Q: What does transition-state theory on rev-vdW-DF2//r2SCAN+rVV10 give for the reaction [C4H10O3P]H* + MoO2Cl2 → [C4H10O3P]MoOCl2(OH)* at a full inhibitor layer of butylphosphonic acid (bound by BuPO3H2 → PC4H10O3* + ½ H2; 5.4 per nm²) on clean (110) facet of W (in-plane cell area 1.48 nm², pressure of the gas 10 Pa) (remark: not checked against measurements; with estimated vibrations)?
A: The log10(k_rev/s⁻¹) at 400 °C is 11.2.

Q: What does transition-state theory on rev-vdW-DF2//r2SCAN+rVV10 give for the reaction HfCl4 → HfCl3* + Cl* at a full inhibitor layer of acetylacetone (enol) (bound by Hacac → C5H7O2* + ½ H2; 2.5 per nm²), less one molecule per cell, on clean (0001) facet of Ru (in-plane cell area 1.57 nm², pressure of the gas 10 Pa) (remark: not checked against measurements; with estimated vibrations)?
A: The log10(k_rev/s⁻¹) at 250 °C is 6.6 and the log10 of the fraction of impinging molecules that react at 250 °C is 0.0.

Q: What does transition-state theory on HSE06-D3(BJ)//r2SCAN+rVV10 give for the reaction O-H* + SiMe2Cl2 → O-SiMe2Cl* + HCl (SiMe2Cl2 = dichlorodimethylsilane) on a-SiO2 (4.1 OH/nm²) (in-plane cell area 1.45 nm², pressure of the gas 10 Pa) (remark: r2SCAN+rVV10 missed its lab check on sticking probabilities; one patch of a glass that a learned potential made; the reference surface relaxed to a lower form; the slab has a lower form)?
A: The log10(k_rev/s⁻¹) at 250 °C is 2.0 and the log10 of the fraction of impinging molecules that react at 250 °C is -8.1.

Q: What does transition-state theory on optB88-vdW//r2SCAN+rVV10 give for the reaction [C6H5S]* + HfCl4 → Cl* + [C6H5S]HfCl3 at a full inhibitor layer of benzenethiol (bound by PhSH + OH* → C6H5S* + H2O; 4.2 per nm²) on a-HfO2 (6.7 OH/nm²) (in-plane cell area 1.19 nm², pressure of the gas 10 Pa) (remark: not checked against measurements; in the adsorbed product the ligand only bridges to the surface; one patch of a glass that a learned potential made; other bonds change too; with estimated vibrations)?
A: The log10(k_rev/s⁻¹) at 250 °C is 4.5, the Arrhenius-form activation energy for release of the gaseous product from the surface at 250 °C is 0.99 eV and the decadic logarithm of the rate constant for release of the gaseous product from the surface in s⁻¹ at 250 °C is 10.1.

Q: What does transition-state theory on rev-vdW-DF2//r2SCAN+rVV10 give for the reaction [C4H9S]* + MoOF4 → F* + [C4H9S]MoOF3* at a full inhibitor layer of butanethiol (bound by BuSH → C4H9S* + ½ H2; 5.6 per nm²) on clean TiN(100) surface (in-plane cell area 1.78 nm², pressure of the gas 10 Pa) (remark: not checked against measurements; from a constrained structure, not a true saddle; in the adsorbed product the ligand only bridges to the surface; other bonds change too; the reference layer relaxed to a lower form; the top may be a constrained point on the way into the layer; with estimated vibrations)?
A: The log10(k_rev/s⁻¹) at 400 °C is 2.8.

Q: What does transition-state theory on optB88-vdW//r2SCAN+rVV10 give for the reaction C5H7O2* + H2 → Hacac + H* at a full inhibitor layer of acetylacetone (enol) (bound by Hacac → C5H7O2* + ½ H2; 2.7 per nm²) on bare Cu(111) (1.48 nm² cell, gas at 10 Pa) (remark: r2SCAN+rVV10 missed its lab check on layers' densities and losses)?
A: The log10(k_rev/s⁻¹) at 250 °C is 9.3, the Arrhenius-form activation energy for release of the gaseous product from the surface at 250 °C is 0.47 eV, the decadic logarithm of the rate constant for release of the gaseous product from the surface in s⁻¹ at 250 °C is 12.5 and the log10 of the fraction of impinging molecules that react at 250 °C is -8.3.

Q: What does transition-state theory on r2SCAN+rVV10 give for the reaction InMe3 → InMe2* + Me* (InMe3 = trimethylindium) at a full inhibitor layer of butanethiol (bound by BuSH → C4H9S* + ½ H2; 5.9 per nm²), less one molecule per cell, on clean (110) facet of Mo (in-plane cell area 1.54 nm², pressure of the gas 10 Pa) (remark: not checked against measurements; from a constrained structure, not a true saddle; other bonds change too; the inhibitors move aside, over an unknown barrier; the top may be a constrained point on the way into the layer; with estimated vibrations)?
A: The log10(k_rev/s⁻¹) at 250 °C is -3.5.